Calculated properties

YSc(BO3)2 in R-3 | r2SCAN meta-GGA | G-modulus: 70 GPa | Young's modulus (Y): 184 GPa
Hf3Si2 in P4/mbm | r2SCAN meta-GGA | heat of formation: -0.8 eV/atom
Bi5Fe2O12 in C2/m | Meep, on r²SCAN+U | WGP extinction ratio at 365 nm: 7.3 dB | wire-grid polarizer transmittance at 365 nm: 81 %
scheelite hafnium germanate | Boltzmann equation in r²SCAN | κph anisotropy ratio (max/min, 300 K, r2SCAN-BTE): 1.42 | 300 K lattice thermal conductivity (LTC) in the lowest-κ direction from r2SCAN Boltzmann transport calculations: 9.72 W/m-K | mean fractional phonon linewidth ⟨Γ/ω⟩ at T = 300 K from r²SCAN: 1.1 % | Tr(κL)/3 at 300 K from DFT (r2SCAN) and the Boltzmann transport equation: 12.46 W/m-K